According to SevenNet-0 (machine-learned potential), Si_Cd in stannite Cu2CdSnTe4 (1 in 4) has an energy of substitution of 1.08 eV. At the PBEsol level, the (111) surface of IrRh3 (space group Pm-3m) (8.8 Å film) shows a workfunction of 5.39 eV. According to r2SCAN, Zn_Si in chalcopyrite magnesium silicon phosphide (space group I-42d) (1 in 16) has a lattice parameter a of 5.744 Å, a c-axis lattice parameter of 10.15 Å, an average distance from the impurity site to the 4 nearest atoms of 2.351 Å and a relative change in mean atomic volume of 0.336 %. At the LDA level, Hg_Ag in ScAgSe2 (space group P-3m1) (1 in 9) shows a calculated energy gap between occupied and unoccupied states of 0.000 eV. At the PBEsol level, Ta2NbCN2 (space group P3m1) shows a density of states within about 0.2 eV of the Fermi energy of 0.407 states/eV per atom, a VRH shear modulus G of 217.7 GPa, an E_VRH of 536.5 GPa, a single-crystal elastic constant C11 of 610.6 GPa, a single-crystal elastic constant C12 of 205.4 GPa and a single-crystal elastic constant C13 of 135.8 GPa. At the LDA level, Sn_Ga (10-fold site) in La3Ga3Al8 (space group Immm) (1 in 9) shows a density of states within about 0.4 eV of the Fermi energy of 0.359 states/eV per atom. According to HSE06, the (100) face of BaPd2SnSb (space group P4/nmm) (7.0 Å film) (remark: doubtful: it includes the strain energy of another functional's geometry) has a γ_surf of 0.76 J m⁻². According to r2SCAN, neutral V_Ti (next to 8 Rh and 4 Ti) in Ti5MnRh6 (space group P2/m) (24-atom cell) has a density of states within about 0.4 eV of the Fermi energy of 0.685 states/eV per atom, a spin polarisation near the Fermi level of -3.96 %, a total magnetic moment per cell of 9.037 μ_B and a highest spin moment of any atom of 4.101 μ_B. According to HSE06, the (110) face of MgCd2Te3 (space group Cmc21) (4.5 Å film) has a γ_surf of 0.21 J m⁻². According to r2SCAN+D3(BJ), a neutral Te vacancy in Zn3S2Te (space group Imm2) (30-atom cell, from the pure elements) has an E_f of 2.84 eV. At the MACE-MPA-0+D3(BJ) (machine-learned potential) level, Te_Se (site 4 of 4) in W3MoSe8 (space group P-6m2) (1 in 24) shows an energy of substitution of 0.81 eV. According to HSE06, NbVO5 (space group P4/nmm) has a calculated largest spacing between adjacent energy levels near the Fermi level of 3.048 eV and a calculated energy gap between occupied and unoccupied states of 3.048 eV.